crystal; symmetry; case; functional; remark; distance between the Al-Al neighbours that the load stretches most (at 20% biaxial strain) [Å]; distance between the Al-Al neighbours that the load stretches most (at 22% biaxial strain) [Å]
PtAl₂; Fm3̄m, no. 225; CaF2-type, (111) biaxial tension, equal in-plane strains, zero out-of-plane normal stress; r²SCAN; past the first instability in r2SCAN; 3.494; 3.532